DFT results

Crystal	Space group	System	Functional	Remark	Result	experimental value
Mg2Ga3AlO8	R-3m	-	SevenNet-l3i5+D3(BJ) (machine-learned potential)	-	formation energy from the elements -2.42 eV per atom	-
HfPtSe₄	-	two-dimensional crystal	PET-MAD-S 1.6+D3(BJ) (machine-learned potential)	-	formation energy from the elements -0.88 eV per atom	-
MgHfRe2Fe2	Pm	-	rev-vdW-DF2	-	electronic density of states near the Fermi level (within about 0.4 eV) 0.944 states/eV per atom; spin polarization P close to the Fermi level -6.14 %; largest local magnetic moment (spin contribution) 1.087 Bohr magnetons	-
cubic sodium bismuthide	-	-	PBEsol+D3(BJ)	doubtful: it includes the strain energy of another functional's geometry	formation energy from the elements -0.41 eV per atom	Na3Bi (hexagonal, P63/mmc): formation enthalpy = -45.5 kcal/mol, or -0.493 eV/atom (298 K)
KHg₂	#74	(1 0 0) slab, t_film = 5.1 Å	PBEsol	-	E_vac − E_F 2.93 eV	-
VSe2	P-3m1	-	r²SCAN+rVV10	-	electronic density of states near the Fermi level (within about 0.2 eV) 0.775 states/eV per atom; mean carrier speed at the Fermi energy 3.009 10⁵ m/s	-
Ag₆NbVO₈	#5	-	HSE06	doubtful: it includes the strain energy of another functional's geometry	energy relative to the composition-weighted average of Ag₃VO₄ and Ag₃NbO₄ in their C2/c forms 0.927 meV atom⁻¹	-
GeSiO4	Pc	neutral Si-on-Ge antisite, 24-atom cell	HSE06@PBE	-	theoretical largest energy gap near the Fermi level 6.152 eV; theoretical E_gap (HOMO-LUMO) 6.152 eV	-
SnGeO₄	#65	(0 1 0) slab, t_film = 6.6 Å	r²SCAN+rVV10	-	ionization energy 8.08 eV	-
HfZrTiSiO₈	#119	-	HSE03	doubtful: it includes the strain energy of another functional's geometry	energy relative to the composition-weighted average of Zr₂TiSiO₈ and Hf₂TiSiO₈ in their I-4m2 forms -1.873 meV atom⁻¹	-
In₂AlAs₃	#156	(11-20) slab, t_film = 6.4 Å	PBE+D3(BJ)	-	ionization energy 4.99 eV	-
MoReS4	Pm	sheet, 2 layers	PBE+D3(BJ)	-	E_vac − E_F 4.43 eV	-
BiAs	C2/m	(100) surface, 14.4 Å film	PBEsol	-	surface energy γ 0.29 J m-2	-
Rh₂GeSi	#31	(1 0 0) slab, t_film = 4.8 Å	PBE	-	mean nearest-neighbour (NN) spacing 2.402 Å; slab thickness d between the centres of the outermost atoms 3.235 Å; minimum atomic pair distance r_min 2.362 Å	-
YAl₃N₄	#8	(0 1 0) slab, t_film = 8.2 Å	PET-OMAD-S (machine-learned potential)	-	surface energy γ 1.29 J m-2	-
YScInN₃	#44	Al dopant on an In site (AlIn), 1-in-5 replacement	LDA	doubtful: it includes the strain energy of another functional's geometry	energy of substitution -2.10 eV	-